When cubic Sr3Ir4Sn4 in #217 (after r2SCAN structural relaxation) is calculated with HSE06 + Boltzmann transport with a constant mean free path (remark: the same calculation in r2SCAN missed its lab check; the mean Hall coefficient's sign depends on the scattering that is assumed), the nH(295 K) from the magnitude of the mean Hall coefficient is 5.42 ×10²² cm⁻³ and the μH(295 K) per nm of mean free path is 0.390 cm² V⁻¹ s⁻¹. When the point defect Zr_{Al} in alpha-Al2O3 is calculated with HSE06 (remark: a charge may not be stable; this method missed its lab check), the minimum stable charge state is -2 e. When Cl at the Σ13 (431)[-111] symmetric tilt grain boundary in fcc Cu (one solute atom per 0.98 nm²) is calculated with r2SCAN (remark: not checked against measurements), the surface binding energy of the solute relative to a substitutional site in bulk Cu, negative for binding, at the most stable site on either fracture surface is -4.11 eV. When the point defect W_{i} in FeSi-type RuSi in #198 is calculated with r2SCAN with HSE06 band edges (remark: an unsure finite-size correction; a lower state may be missing; spin-orbit coupling matters here, and is left out; less sure for a partly filled d or f shell; a level near a band edge may be too shallow; a charge may not be stable; this method missed its lab check), the (4+/2+) level relative to the valence band maximum is 0.03 eV and the (4+/2+) level's depth below the conduction band minimum is 0.71 eV. When antipolar orthorhombic (Pbca) HfO2 (clamped to the polar phase's (101) plane at +2% biaxial strain, in its own lowest orientation) is calculated with r2SCAN+rVV10 (remark: not checked against measurements), the pseudocubic short-axis length is 5.025 Å, the second-longest pseudocubic lattice parameter is 5.119 Å and the longest edge of the pseudocubic cell is 5.252 Å. When Pd on Ga's site in wurtzite GaN in P63mc (in its lowest form at each charge) is calculated with DD-r2SCAN (remark: not checked against measurements), the defect relaxation volume in charge state -1 at EF = E_VBM is 6.7 Å³, the ΔV_rel (q = -1, EF = EC) is 0.7 Å³, the ∂E^f/∂ε_biax, (001) plane, tensile ε > 0, q = -1, EF = VBM is -129 meV/%, the strain derivative of the defect formation energy for uniaxial stress along [100] (tensile strain positive), charge state -1, EF at the VBM, minimum over defect orientations is -56 meV/% and the maximum strain derivative of the defect formation energy over orientations, uniaxial tension along [100], charge state -1, Fermi level at the VBM is -37 meV/%. When an isolated pair of neutral Cu and Ru atoms (lowest electronic state found, head-on collision, by centre-of-mass energy) is calculated with scalar-relativistic r2SCAN (remark: not checked against measurements), the classical turning point at 1000 eV is 0.607 Å and the classical turning point at 3000 eV is 0.4337 Å. We ran HSE06 on r2SCAN geometries on an O atom (bonded to 2 In and 1 Ga; 2.86 Å from the defect) at interstitial H (charge -1; as H on metal; nearest metals In at 2.0 Å, In at 2.1 Å, In at 2.3 Å, Zn at 2.8 Å and Ga at 3.4 Å) in amorphous In-Ga-Zn oxide (In:Ga:Zn = 5:1:3) (remark: such values missed their lab check; a learned potential made the glass; usually not the lowest form at this charge) and found that its ¹⁷O quadrupole coupling constant (C_Q) is 5.60 MHz. We ran PBE0-D3(BJ)//ωB97X-D3(BJ) on the gas-phase ion-pair formation e⁻ + Ru(cod)(CO) → Ru(CO)⁻ + cod⁺ + e⁻ (cod: 1,5-cyclooctadiene) (remark: not checked against measurements) and found that its thermochemical threshold at 0 K is 10.03 eV. We ran r2SCAN with semicore states on an O atom (bonded to 1 In and 2 Ga at 1.84 to 2.18 Å) in amorphous InGaZnO4 of low density (5.53 g/cm³) (defect-free, quenched sample 8) (remark: such values missed their lab check; a learned potential made the glass) and found that its ¹⁷O quadrupole coupling constant (C_Q) is 6.14 MHz. We ran HSE06 (partly with r2SCAN force constants) + T-matrix and Boltzmann transport on the point defect Be_{Zn} in wurtzite ZnO in #186 (defect conc. 1E20/cm³, charge 0) (remark: the same calculation in r2SCAN missed its lab check; the longest shear waves are probably too slow) and found that its average inverse relaxation time for phonon-defect scattering at 0.5 THz (force-constant change ΔK only) is 0.025 ns⁻¹ and its average inverse relaxation time for phonon-defect scattering at 1 THz (force-constant change ΔK only) is 0.27 ns⁻¹. We ran optB88-vdW on rev-vdW-DF2 geometries on an ordered monolayer of the aminosilane C15H35NSi (O-H* + R-SiMe2(NMe2) → O-SiMe2R* + HNMe2, R = undecyl) on hydroxylated α-quartz SiO2(0001) (9.7 geminal silanols/nm²) (2-molecule cell, 2.44 molecules/nm²) (remark: not checked against measurements) and found that its ΔE_rxn per molecule (vs uncoated surface + gas, negative if favourable) is -1.60 eV. When the reactant complex of the gas-phase ligand exchange Ru(Me-amd)2(CO)2 + SiH2Cl2 → Ru(Me-amd)Cl(CO)2 + SiH2ClN(C(CH3)(NCH3))(CH3) (singlet; Me-amd: N,N'-dimethylacetamidinate) is calculated with ωB97M-V//ωB97X-D3(BJ) (remark: not checked against measurements), the H(298 K) − ΣH(free reactants, 298 K) is -50.1 kJ mol⁻¹. We ran PBEsol on Al on Hf's site in a stack of amorphous HfO2 and amorphous SiO2 between TiN(001) electrodes with 1.7 more O per nm² (2.4 Å from the electrode's outer plane at interface 1 (with the amorphous HfO2), at a site bonded to 1 N + 6 O, 8.6×10¹³ per cm²) (remark: one site in one model; not checked against measurements) and found that its formation enthalpy at the electrode's Fermi energy, relative to fcc Al and hcp Hf metals is 1.42 eV. When an In atom (neighbours O at 2.07, 2.07, 2.07, 2.16 and 2.19 Å; nearest metal In at 3.15 Å) in amorphous In2O3 (defect-free, quenched sample 2) is calculated with LAK ΔSCF on r2SCAN geometries (remark: not checked against measurements; a learned potential made the glass), the indium 3d core-level binding energy minus its mean value in the film without defects is -0.32 eV. We ran RPBE + transition-state theory with a kT/h prefactor on regular Ge-Ge bonding site near the interface of Ge(001) with GeO2 (1.1 Å into the Ge from interface 1, total charge 0, reaction: among the atoms of Ge-Ge + NH3, a step that breaks Ge-Ge, Ge-Ge, Ge-N and N-H and forms Ge-H, Ge-N and Ge-H) (remark: one path at one site in one model; a more direct path may be much lower; not checked against measurements) and found that its log10(kf/s⁻¹) with zero-point energy correction at 125 °C is -22.9, its log10(kf/s⁻¹) with zero-point energy correction at 400 °C is -8.0, its log10 kr (s⁻¹, ZPE-corrected, T = 125 °C) is 7.2 and its log10 kr (s⁻¹, ZPE-corrected, T = 400 °C) is 9.7. When interstitial B in 2H-MoS2 in P63/mmc is calculated with r2SCAN+rVV10 (remark: this charge state isn't settled), the Bader charge of the B atom in charge state -3 is 0.25 e. We ran PBE0-D3(BJ)//ωB97X-D3(BJ) on the gas-phase dissociation iPrCpH → C8H11 (SMILES C[C](C)C1=CC=CC1) + H (parent molecule: 1-isopropylcyclopentadiene) (remark: not checked against measurements) and found that its bond dissociation energy at 0 K is 3.00 eV. We ran r2SCAN+rVV10 on antipolar Pbca Hf0.5Zr0.5O2 co-doped with 6.25% Y and 3.12% Ce on the cation sublattice and charge-compensated by 1.56% vacancies on the O sublattice (σ = 0, single SQS configuration, Zr15Hf14Y2CeO63) and found that its effective coordination number of Y is 6.9, its mean bond length around Y is 2.277 Å, its effective coordination number of Hf is 6.8, its mean bond length around Hf is 2.133 Å, its effective coordination number of Zr is 6.7 and its mean bond length around Zr is 2.147 Å. We ran harmonic transition-state theory on r2SCAN+rVV10//rev-vdW-DF2 on the formation of Cp_ads and H_ads from CpH_ads on the Hf/N-terminated HfN(100) slab (remark: the same calculation in rev-vdW-DF2 missed its lab check on barriers; the program warned about an electronic state) and found that its log10(k1/s⁻¹), forward step, T = 200 °C is 5.3, its log10(k1/s⁻¹), forward step, T = 300 °C is 6.8, its log10(k1/s⁻¹), forward step, T = 400 °C is 7.9, its log₁₀(k_−1/s⁻¹), reverse step, per site with θ = 1 for each reacting adsorbate, T = 300 °C is -1.1 and its log10 of the reaction probability per gas-surface collision at 300 °C is 0.0. We ran harmonic transition-state theory on rev-vdW-DF2 on the reaction cyclo[CCCHCHCHCH]* → CHCHCHCHCC* on Mo/N-terminated β-Mo2N(001) (remark: this method missed its lab check on barriers) and found that its log10(k1/s⁻¹), forward step, T = 200 °C is -0.8, its log10(k1/s⁻¹), forward step, T = 300 °C is 1.7, its log10(k1/s⁻¹), forward step, T = 400 °C is 3.4 and its lg(k_rev/s⁻¹) at 300 °C is 4.2. We ran r2SCAN+rVV10 on the reaction Si2Cl6 → SiCl3* + SiCl3* (dissociative adsorption; SiCl3 = trichlorosilyl) on bare TiN(100) (1.16 nm² cell) and found that its R(Si-Si) in the transition-state geometry, bond broken is 3.14 Å and its lower bound on ν_imag at the transition state is 110 cm⁻¹. When Ni2Si in Pnma (r2SCAN structure, axes b < a < c) is calculated with PBEsol, the average Fermi velocity is 4.35 ×10⁵ m/s. When SiCl2OH adsorbate on the silicon-terminated (112) face of tetragonal-phase WSi2 is calculated with rev-vdW-DF2 (remark: some starts fell apart, so it may be short-lived), the adsorbate net charge from Bader charge analysis is -0.57 e, the Δφ on adsorption at 1.24 nm² per adsorbate is -0.18 eV and the highest harmonic vibrational frequency of the adsorbate is 3583 cm⁻¹.